| formula | space group | system | theory | lowest Γ-point phonon frequency excluding acoustic modes (imaginary reported as negative) [cm⁻¹] |
|---|---|---|---|---|
| ordered Cd$_{0.25}$Hg$_{0.25}$Zn$_{0.5}$S | I$\bar{4}$2m, #121 | in the MgHgZn$_2$S$_4$ lattice | DFT (PBEsol) | 48.00 |